Calculated properties

optB88-vdW//rev-vdW-DF2 run on SiH₂Cl₂(ads) → SiH₂Cl(ads) + Cl(ads) over Cl-precovered (7.2 per nm²) Ru/Si-terminated RuSi(110) of the CsCl type, cell cross-section 0.97 nm^2 (remark: the same calculation in rev-vdW-DF2 missed its lab check on clean surfaces' barriers; the saddle has no imaginary mode on a rigid slab; the surface itself rearranges; the layer rearranges into a higher form than its reference, and a lower one may exist; the saddle is mainly another motion than the bond's breaking) finished: reverse activation barrier from the separately adsorbed products = 0.66 eV, apparent activation energy relative to the gas-phase reactant = 0.21 eV, ETS(covered) − ETS(clean), both relative to the gas phase = 0.84 eV
ωB97M-V//r2SCAN+rVV10 run on Ti(NMe2)4 adsorbed on bare hexagonal La2O3(0001), undissociated, 0.83 molecules/nm² (remark: not checked against measurements) finished: adsorption energy E_ads (negative = exothermic) = -2.08 eV
PBEsol run on diffusion of the pair of substitutional B and a vacancy on Si sites along the Σ3 (111)[1-10] symmetric tilt grain boundary in fluorite NiSi2 (remark: not checked against measurements) finished: migration barrier Em, [1-10] direction = 1.27 eV, migration barrier Em, [11-2] direction = 1.27 eV, lowest activation energy for migration along the boundary minus that in the bulk = -0.15 eV, migration barrier in the easiest direction minus the bulk's, plus the segregation energy = 0.70 eV
optB88-vdW//rev-vdW-DF2 run on reaction Al(CH3CH(CH2)CH3)(acac)* → Al(CH3CH(CH2)CH3)* + acac* on Al/Cu-terminated η2-CuAl(001) (axes b < c < a), acac: acetylacetonate (remark: the same calculation in rev-vdW-DF2 missed its lab check) finished: forward activation barrier from the adsorbed reactant = 1.77 eV
rev-vdW-DF2 run on a-SiO₂ terminated by OH at an areal density of 4.1 nm⁻², band of the symmetric Si-C stretch of CH3 bonded to Si (mixed with the motion of the slab's own bonds; symmetric Si-O stretch of O bonded to two Si; one mode per cell) at the reacting site after the step O-H* + SiMe3(NMe2) → O-SiMe2(NMe2)* + CH4, supercell cross-section 1.5 nm² (remark: one small patch, and a learned potential made the glass; the product may have lower forms) finished: average interatomic distance in the bonds that stretch = 1.863 angstrom
HSE06 on r2SCAN+rVV10 geometries run on the 180° domain wall on (11-20) in R3c LiTaO3, the Y wall (remark: not checked against measurements) finished: activation energy per unit area for moving the entire domain wall one step = 19.9 mJ/m²
PBEsol run on ZrSi₂ [Cmcm, no. 63], chemical (antisite) disorder, chemical long-range order 0.49 on a scale from 0 for random to 1 for ordered (remark: the lattice partly rebuilt itself on relaxing; a cell changed shape, which a film might not allow; not fully relaxed) finished: Fermi-level DOS per atom = 0.43 states/(eV atom), energy per atom relative to the perfect crystal = 0.346 eV per atom
detailed balance with unit sticking on rev-vdW-DF2 run on CH3C(CH2)OH adsorbed on Al/Ru-terminated RuAl(110) (remark: this method missed its lab check on binding energies) finished: log10 of the desorption rate constant in s⁻¹ at 200 °C = 3.2, log10 of the desorption rate constant in s⁻¹ at 300 °C = 5.8, log10 of the desorption rate constant in s⁻¹ at 400 °C = 7.6
HSE06 run on Al₂SbAs [P-4m2, no. 115], Bi replacing As (Bi_As), alloy with ordered site occupancies finished: only thermodynamically stable charge state = 0.00 e
RPBE + harmonic transition-state theory on rescaled r2SCAN geometries and vibrations run on MoP [P-6m2, no. 187], interstitial N (Nᵢ) diffusion, slowest direction, parallel to [001] (remark: not checked against measurements; most of the impurity would be trapped at vacancies, so a measured diffusivity would be lower) finished: log₁₀[D(100 °C)/(m² s⁻¹)] = -36.2, log₁₀[D(400 °C)/(m² s⁻¹)] = -22.6, log₁₀[D(800 °C)/(m² s⁻¹)] = -16.3, activation energy for diffusion from the Arrhenius slope at 400 °C = 2.26 eV, common logarithm of the diffusion frequency factor D₀ in m²/s at 400 °C = -5.7
collision theory for hard spheres 5 Å across run on AlH(CH₃)₂ + GeH₂ → AlH(GeH₂CH₃)(CH₃) (insertion, gas phase) (remark: not checked against measurements; no saddle was found, and the real rate may be far lower; may be far slower at low pressure) finished: upper limit to log₁₀ k at 100 °C (high-pressure limit, k in cm³ molecule⁻¹ s⁻¹) = -9.4, upper limit to log₁₀ k at 200 °C (high-pressure limit, k in cm³ molecule⁻¹ s⁻¹) = -9.4, upper limit to log₁₀ k at 300 °C (high-pressure limit, k in cm³ molecule⁻¹ s⁻¹) = -9.3, upper limit to log₁₀ k at 400 °C (high-pressure limit, k in cm³ molecule⁻¹ s⁻¹) = -9.3
RPBE run on a single Zr adatom at an A step (with a square microfacet) of Ir(111) (remark: the same calculation in r2SCAN+rVV10 missed its lab check on barriers) finished: terrace hopping barrier, upper terrace = 0.371 eV, activation energy for adatom hopping along the foot of the step = 0.588 eV, descent saddle-point energy for the hop mechanism, relative to the upper-edge adsorption site = 0.756 eV, EES (hopping), descent saddle relative to terrace saddle = 0.562 eV, step-down diffusion barrier via atomic exchange, relative to the upper-edge site = 0.708 eV, excess energy of the exchange-descent transition state over the terrace-diffusion transition state = 0.514 eV
RPBE//r2SCAN+rVV10 run on β-Si3N4(0001) with 6.0 NH2 and 6.0 NH per nm², etch step (*N)2(*NH)SiCl + HCl(g) → (*N)(*NH)SiCl2 + *NH (HCl breaking the Si-N back bond (to *N)), 1.50 nm² cell (remark: not checked against measurements) finished: energy of reaction (infinitely separated reactants to product) = 2.58 eV, relative energy of the product at the best site found (separated reactants as zero) = 1.14 eV
HSE06 ΔSCF run on nitrided GeO₂ film on the Ge(001) substrate, Ge atom (bonded to 3 Ge at 2.53 to 2.64 Å; 0.0 Å from the defect's centre; 0.5 Å into the Ge from the interface) at a Ge dangling bond (backed by three Ge) (charge -1; 0.5 Å into the Ge from the interface) in a stack (remark: atoms' shifts narrowly missed their lab check; one small model of the interface) finished: Ge 2p CLS vs. the average BE inside defect-free Ge = -0.96 eV
DD-r2SCAN run on monoclinic Ga₂O₃, Se replacing O (Se_O), 3-fold Ga-coordinated O site, mean distance 1.91 Å, total magnetic moment 1 μB for q = +1 and 0 μB for q = 0 (remark: one charge is never the lowest (negative U); such barriers missed their lab check, and real ones can be far lower) finished: classical barrier to electron trapping by the defect in charge state +1, from configuration-coordinate curves = 1.26 eV, Marcus barrier for electron capture in charge state +1 = 1.36 eV
r2SCAN run on diffusion of the pair of substitutional P and a vacancy on Al sites along the (112)[1-10] symmetric tilt grain boundary in θ-CuAl2 (remark: not checked against measurements) finished: point-defect segregation energy from bulk CuAl₂ (negative if exothermic) = -0.94 eV
HSE06 on r2SCAN geometries run on interstitial Ni atom in hydrogenated amorphous silicon containing 10 at.% hydrogen, EF at midgap (remark: not checked against measurements; a learned potential made the glass) finished: stable charge state q = 0.00 e
r2SCAN-D4//ωB97X-D3(BJ) run on protolytic elimination of HF from ReF₆ + H₂O₂ to form Re(OOH)F₅ in the gas phase (remark: the same calculation in ωB97M-V missed its lab check on activation energies; strong spin-orbit coupling is left out) finished: activation enthalpy at 298 K relative to the separated reactants on the doublet surface = 35.9 kJ/mol
PBEsol at r2SCAN's lattice run on diamond cubic Si, N-Al pair (N_Si–Al_Si), charge -1, Cs symmetry, local vibrational mode: the 2nd highest of 2 finished: vibrational wavenumber in the harmonic approximation using a cell with 64 sites and a single k point = 603 1/cm
r2SCAN ΔSCF on r2SCAN+rVV10 geometries run on clean monoclinic HfO₂(-111) slab, O atom (bonded to C; 2.7 Å above the adsorbate-free surface's top heavy atom; one of 2 alike) of intact adsorbed W(CO)6, surface concentration Γ = 0.76 nm⁻² (remark: its lab check passed, but had no case like this) finished: O 1s core ionization energy (relative to the vacuum level of the surface with no adsorbate, calibrated using one experimental peak) = 538.34 eV, O 1s chemical shift referenced to the substrate's own O 1s line = 2.86 eV, initial-state O 1s chemical shift referenced to the substrate signal = 2.27 eV, ΔBE_final(O 1s) vs. substrate peak = 0.59 eV
HSE06 (partly with r2SCAN force constants) + T-matrix and Boltzmann transport run on diamond (C), W at a substitutional site (W_C), net charge -1, 1 unpaired e⁻, 1E20 defects/cc, free-carrier scattering omitted (remark: the same calculation in r2SCAN missed its lab check on dopants that give free carriers; leaves out scattering by the defect's spin or reorientation; rough, as its electronic state depends on the k-points; the force constants are rough) finished: lattice thermal conductivity (T = 300 K, boundary mean free path Λb = 20 nm) = 61.2 W/m-K, lattice thermal conductivity (T = 300 K, boundary mean free path Λb = 100 nm) = 157 W/m-K, lattice thermal conductivity (T = 300 K, boundary mean free path Λb = 1000 nm) = 277 W/m-K
LAK on r2SCAN geometries run on CdTe (F-43m) with Cu on 6.25% of the Cd sites (9.0×10²⁰ cm⁻³), periodic array of neutral dopants, at the undoped r2SCAN+rVV10 lattice, no spin-orbit coupling (remark: not checked against measurements) finished: mean energy of the Cu d level in the valence band (above the valence band edge) = -0.45 eV, bottom of the Cu d level in the valence band (above the valence band edge) = -0.71 eV, top of the Cu d level in the valence band (above the valence band edge) = -0.19 eV, filling of the Cu d level in the valence band = 99 %, share on Cu of the Cu d level in the valence band = 34 %
DLPNO-CCSD(T)/CBS//B3LYP-D4 plus ωB97M-V/SMD solvation run on F⁻-mediated oxidation of the Si-Si linkage of cluster SiH(SiH₃)(OH)-SiH₃ (silicon model) by H₂O₂ in H2O, multi-step oxidation pathway, 3 extra explicit waters, 1 mol L⁻¹ pre-associated etchant (remark: this method missed its lab check; the change with temperature is unreliable) finished: log10 of the reaction rate per bond in 1/s from the Eyring equation at 80 °C with the preassociated etchant complex at 1 M = 2.2
HISS run on near-interface hydrogen interstitial in SiO₂/4H-SiC(11-20), 1.8 Å from interface 1 in a-SiO₂, bonded to 1 O for q = +1 and to 1 O for q = -1 (remark: one site in one model; a metastable level in HSE06; the H stays a proton, with its electrons on the stack's own atoms; the same calculation in HSE06 missed its lab check) finished: thermodynamic charge-state transition energy (0/-1) measured from the valence band top of 4H-SiC = 1.91 eV